When Ga2PN in P-4m2 is calculated with PBE+D3, the energy of mixing from GaP and GaN in the F-43m structure is 216.9 meV/atom. When HfGeSi2O8 in I-4m2 is calculated with LDA (remark: doubtful: it includes the strain energy of another functional's geometry), the formation energy is -2.96 eV/atom.